Simulation summary

We ran PBEsol on rescaled r2SCAN geometries on a freestanding [111]-oriented nanowire, 1.26 nm in diameter, of ScAl in #221 (38 atoms per repeat, as Al19Sc19) (remark: partly reconstructed from the ideal cut; functionals differ widely on its moments) and found that its largest local magnetic moment on any atom is 0.00 μB.